Calculated properties

We ran r2SCAN meta-GGA on W5Si3 [I4/mcm] (W5Si3-type structure, in tension along [110], other stresses relaxed) and found that its effective elastic modulus of the slowest sound wave at tensile strain ε = 7.5% is 51.0 GPa and its effective elastic modulus of the slowest sound wave at tensile strain ε = 10% is 9.8 GPa.
When the first transition state in the aqueous cleavage of the Si-P bond of SiH2(OH)-PH2 (a cluster model of phosphorus-doped silicon) by HF with H3O⁺ (3 further explicit waters, etchant at 1 mol/L, its parts already together, associative path; at this point: Si-F forms and 2 H transfers) is calculated with ωB97M-V/SMD//B3LYP-D4, the Wiberg bond order between the central Si and the leaving P is 0.94, the q_IAO(central Si) is 1.00 e, the IAO partial charge of the leaving phosphorus atom is -0.17 e and the Wiberg bond order of the Si–F bond being formed is 0.22.
When a complex of an O vacancy and Ba replacing Hf in m-hafnium dioxide (charge state -1, total spin 1/2, O site with CN = 3 (avg. O–Hf 2.08 Å), point group ≈ C1) is calculated with r²SCAN on HSE06 geometries, the spin population summed over all Ba atoms is 0.17 electrons, the spin population summed over all Hf atoms is 0.54 electrons and the spin population summed over all O atoms is 0.30 electrons.
When inward diffusion of F at the Al-terminated RuAl(100) surface (the most weakly bound atom of an adsorbed layer of 9.8 F atoms/nm² (7 per cell), with the others left on the surface, from its most stable site on the surface to that up to 2.15 Å deep) is calculated with rev-vdW-DF2 (remark: not checked against measurements; rough, as the saddle is mainly a motion of other atoms; the saddle leads to a state with another adatom moved), the barrier zero-point correction ΔZPE is 0 eV and the prefactor of the rate constant at 300 °C is 2.9e+12 s⁻¹.
When gaseous Rh(C5Me5)(cod) (name: (1,5-cyclooctadiene)(pentamethylcyclopentadienyl)rhodium) is calculated with G0W0@ωB97X-D3(BJ)//ωB97X-D3(BJ) (remark: not checked against measurements), the IE of occupied level 19, numbered from the top with degenerate levels merged is 14.6 eV, the IE of occupied level 20, numbered from the top with degenerate levels merged is 15.0 eV, the IE of occupied level 21, numbered from the top with degenerate levels merged is 15.3 eV, the IE of occupied level 22, numbered from the top with degenerate levels merged is 16.1 eV, the IE of occupied level 23, numbered from the top with degenerate levels merged is 16.6 eV and the IE of occupied level 24, numbered from the top with degenerate levels merged is 16.8 eV.
When the gas-phase dissociative ionization e⁻ + Ru(CO)(tBu-dad) → Ru(tBu-dad) + CO⁺ + 2 e⁻ (tBu-dad: 1,4-di-tert-butyl-1,4-diazabutadiene) is calculated with r²SCAN-D4//ωB97X-D3(BJ) (remark: not checked against measurements; a ground state's spin is unsure), the thermochemical onset at 0 K is 16.55 eV.
When a complex of a S vacancy and Ag replacing Zn in sphalerite (zinc(II) sulfide) (most stable geometry for each charge state) is calculated with HSE06 hybrid DFT (remark: not checked against measurements), the lowest of the three principal elastic dipole components, charge +1, Fermi level pinned to the VBM (positive = lattice dilation) is 7.2 eV, the intermediate principal double-force moment of the defect (elastic dipole, positive = expansive), charge +1, Fermi level at the top of the valence band is 11.7 eV and the P_max(q = +1, EF = E_VBM), largest eigenvalue of the elastic dipole tensor (positive = expansion) is 11.7 eV.
When Pd replacing Ga in Al3GaP4 [P-43m] (ordered alloy) is calculated with HSE06 hybrid DFT (remark: less sure for a partly filled d or f shell), the donor level (0/+) above Ev is 0.39 eV, the donor level (0/+) below Ec is 1.91 eV, the acceptor level (−/0) above Ev is 1.03 eV, the acceptor level (−/0) below Ec is 1.28 eV, the double acceptor level (2−/−) above Ev is 1.83 eV and the double acceptor level (2−/−) below Ec is 0.48 eV.
When near-interface Si dangling bond (back bonds: 2 Si, 1 O) in HfSiO4 on Si(001) (0.7 Å into the Si from interface 1, the upper (001) face of Si against HfSiO4, total charge 0, reaction: among the atoms of Si• + HCl, a step that breaks O-Hf and O-H and forms Si-H and Si-Cl) is calculated with RPBE (remark: one path at one site in one model; a more direct path may be much lower; not checked against measurements), the reverse activation energy is 1.11 eV.
When I in place of one Ni atom 4.3 Å below the Al-terminated NiAl(100) surface is calculated with BEEF-vdW on rescaled rev-vdW-DF2 geometries (remark: the same calculation in rev-vdW-DF2 missed its lab check on pure metals; the clean slab may be magnetic), the substitutional defect formation energy E_f (I source: gaseous HI − ½ H2, Ni sink: ferromagnetic solid Ni) is 5.99 eV.
We ran harmonic transition-state theory on rev-vdW-DF2 on PF* decomposition into F* + P* on molybdenum/silicon-terminated tetragonal MoSi2(110) (remark: this method missed its lab check on barriers; the saddle is mainly another motion than the bond's breaking) and found that its log10 of the forward rate coefficient in s⁻¹ at 200 °C is 10.4, its log10 of the forward rate coefficient in s⁻¹ at 300 °C is 10.8, its log10 of the forward rate coefficient in s⁻¹ at 400 °C is 11.0 and its log10 of the reverse reaction rate per site in s⁻¹ at unit coverages and 300 °C is -0.8.
We ran r²SCAN+rVV10 + harmonic transition-state theory on an O vacancy near the interface of amorphous Al2O3 on monolayer MoS2 (2.1 Å into the amorphous Al2O3 from interface 1, total charge +1, reaction: H in the O vacancy → the vacancy + H on a nearby anion) (remark: one path at one site in one model; an end point may not be fully relaxed; may include a change elsewhere in the stack; only H's modes are counted; no tunnelling; not checked against measurements) and found that its hydrogen/deuterium rate ratio of the back reaction at 125 °C is 3.8 and its hydrogen/deuterium rate ratio of the back reaction at 400 °C is 2.3.
We ran HSE06 hybrid DFT on B on Be's site in wurtzite BeO [P63mc] (net spin 1 μB at charge -2 and 0 μB at charge -3, in a metastable form at charge -3) (remark: it has rearranged away from the named sites; one charge is never the lowest (negative U)) and found that its triple acceptor level (3−/2−) above Ev is 8.29 eV and its triple acceptor level (3−/2−) below Ec is 1.28 eV.
When a surface O atom (bonded to H and Zr, and to Cl of the adsorbate; 0.9 Å above the adsorbate-free surface's top heavy atom) beside intact adsorbed Cl2 on hydroxylated monoclinic ZrO2(-111), with 4.5 bridging OH per nm² (coverage 0.75 per nm²) is calculated with r²SCAN ΔSCF on r²SCAN+rVV10 geometries (remark: its lab check passed, but had no case like this; at best metastable, as a reacted form is lower; a bond of the surface opens), the O 1s XPS shift due to initial-state effects, measured from the substrate's own peak is 1.66 eV.
We ran RPBE-D3(0) on r²SCAN+rVV10 geometries on a single Si atom on suspended graphene containing a hexavacancy (one C6 ring removed) (remark: r2SCAN+rVV10 missed the one such barrier measured; the top is no saddle, but the path's highest minimum; only between two bound sites, not for getting free; leaving the opening costs more; partly strain, at r2SCAN+rVV10's lattice constant) and found that its permeation barrier across the sheet relative to the landing site is 0.00 eV.
We ran r2SCAN meta-GGA on an O atom (bonded to 1 In and 2 Ga; to 1 In and 3 Ga without the defect; 3.82 Å from the defect) at interstitial H (charge -1; as a hydroxyl; nearest metals Ga at 2.4 Å, In at 2.5 Å, In at 2.6 Å, Ga at 2.6 Å and Ga at 2.8 Å) in amorphous indium-gallium oxide (1:1 In:Ga) (remark: such values missed their lab check; a learned potential made the glass; it may ionize in a larger cell; metals trap two of the electrons, and in HSE06 such forms are almost never as stable as charge +1; includes a lasting rearrangement of the glass) and found that its C_Q (e²qQ/h) of ¹⁷O is 5.03 MHz and its ηQ is 0.09.